DFT results

| Formula | Symmetry | Case | Theory | Remark | Result |
|---|---|---|---|---|---|
| ordered Ge2.5Si0.5C2 | Imm2, #44 | - | DFT (r2SCAN) | - | average DOS within approximately ±0.2 eV of the Fermi level 0.221 states/eV per atom |
| Co2NiIn3 | P4/mmm, #123 | - | PBEsol+SOC | - | net spin moment 0.19 μ_B/atom |
| SnAsS3 | R-3, #148 | - | rev-vdW-DF2 | - | V/N 25.4 Å³/atom |
| ordered Mg0.5Zn0.5Se | P-6m2, #187 | - | PBEsol+D3(BJ) | - | V/N 22.3 Å³/atom |
| CaMg2Ge2 | I4/mmm, #139 | - | PET-OMat-S (machine-learned potential) | - | V/N 22.6 Å³/atom |
| BaLuTe2F | P4/mmm, #123 | - | WC | - | G_Hill 31.24 GPa; Young's modulus E in the Hill approximation 78.54 GPa; c11 118.2 GPa; c12 26.68 GPa; c13 13.88 GPa |
| La4CoBiSb | Amm2 | - | DFT (r2SCAN) | - | V/N 30.4 Å³/atom |
| WHfTe4 | Cm, #8 | - | SevenNet-0 (machine-learned potential) | doubtful: it includes the strain energy of another functional's geometry | formation energy per atom -0.43 eV atom⁻¹ |
| Hf4CB | I41md | - | DFT (LDA) | - | average DOS within approximately ±0.4 eV of the Fermi level 0.756 states/eV per atom |
| ordered In0.5Ga0.375Al0.125P | P-4m2, #115 | - | DFT (LDA) | doubtful: it includes the strain energy of another functional's geometry | formation energy per atom -0.31 eV atom⁻¹ |
| ordered GaAs0.4Sb0.6 | I-4m2, #119 | uniaxial strain ∥ [110]: +2.4%, transverse dimensions constant | hybrid DFT (HSE06) | - | average nearest-neighbor distance 2.588 angstrom; minimum first-shell distance around Ga 2.529 angstrom; distance from gallium to the furthest atom in its first coordination sphere 2.648 angstrom |
| TaPdTe4 | Cm, #8 | +0.5% (100) biaxial strain | r²SCAN+rVV10 | - | a-axis lattice constant 14.06 angstrom; cell length b 3.837 angstrom; unit-cell edge length c 6.519 angstrom; mass density 8.249 g/cm^3; average nearest-neighbor distance 2.706 angstrom; minimum first-shell distance around Pd 2.711 angstrom |